gaseous SnH(iPr), name: hydrido(isopropyl)tin; ωB97M-V//ωB97X-D3(BJ) (remark: not checked against measurements); EA_adiab: 1.02 eV
gaseous ZrCpCl2, name: dichloro(cyclopentadienyl)zirconium; PBE0-D3(BJ)//ωB97X-D3(BJ) (remark: not checked against measurements; a ground state's spin is unsure); EA_adiab: 0.97 eV; anion vertical detachment energy: 1.21 eV
gaseous SiH3(NCO), name: (isocyanato)silane; B2GP-PLYP-D3(BJ)//ωB97X-D3(BJ) (remark: not checked against measurements; the ion is at best metastable); EA_adiab: -0.47 eV; anion vertical detachment energy: 1.21 eV
gaseous Ga(allyl), name: (allyl)gallium; ωB97M-V//ωB97X-D3(BJ) (remark: not checked against measurements; more diffuse functions might bind the anion more; the ion is at best metastable); adiabatic electron affinity including structural rearrangement of the anion: -0.06 eV; vertical detachment energy (VDE) of the structurally rearranged anion: 0.06 eV
gaseous AlH2(NMe2), name: (dimethylamido)dihydridoaluminium; CCSD(T)//ωB97X-D3(BJ) (remark: not checked against measurements; the ion is at best metastable); EA_adiab: -0.04 eV; anion vertical detachment energy: 0.57 eV
gaseous Si(CH2SiMe3)(OMe)2, name: dimethoxo(trimethylsilylmethyl)silicon; ωB97M-V//ωB97X-D3(BJ) (remark: not checked against measurements); EA_adiab: 1.39 eV
gaseous SiMe2(CF3), name: dimethyl(trifluoromethyl)silicon; CCSD(T)//ωB97X-D3(BJ); EA_adiab: 1.79 eV
gaseous CH3CH(CH)CH3; ωB97M-V//ωB97X-D3(BJ) (remark: not checked against measurements); EA_adiab: 0.63 eV
gaseous La(SiH3)Cl, name: chloro(silyl)lanthanum; ωB97M-V//ωB97X-D3(BJ) (remark: not checked against measurements); EA_adiab: 1.33 eV
gaseous hmds, name: bis(trimethylsilyl)aminyl radical; PBE0-D3(BJ)//ωB97X-D3(BJ) (remark: this method's mean absolute error is over its lab check's limit); EA_adiab: 2.44 eV
gaseous Si(CF3)2, name: bis(trifluoromethyl)silicon; PBE0-D3(BJ)//ωB97X-D3(BJ) (remark: this method's mean absolute error is over its lab check's limit); EA_adiab: 2.46 eV
gaseous nOctSH, name: 1-octanethiol; PBE0-D3(BJ)//ωB97X-D3(BJ) (remark: not checked against measurements; the ion is at best metastable); adiabatic electron affinity (anion is a weakly bound complex of fragments): -0.52 eV; negative-ion vertical detachment energy (ion made up of loosely held fragments): 2.54 eV
gaseous SiBr(OMe)3, name: bromotrimethoxysilane; PBE0-D3(BJ)//ωB97X-D3(BJ) (remark: not checked against measurements; the ion is at best metastable); EA_adiab: -0.36 eV; anion vertical detachment energy: 1.99 eV
gaseous ReF4, name: rhenium tetrafluoride; r²SCAN-D4//ωB97X-D3(BJ) (remark: not checked against measurements; a ground state's spin is unsure); EA_adiab: 2.85 eV; anion vertical detachment energy: 2.98 eV
gaseous Ge(OEt)4, name: tetraethoxygermane; B2GP-PLYP-D3(BJ)//ωB97X-D3(BJ) (remark: not checked against measurements; the ion is at best metastable); EA_adiab: -0.14 eV; anion vertical detachment energy: 1.92 eV
gaseous W(CF3)Cl4, name: tetrachloro(trifluoromethyl)tungsten; ωB97M-V//ωB97X-D3(BJ) (remark: not checked against measurements); EA_adiab: 3.90 eV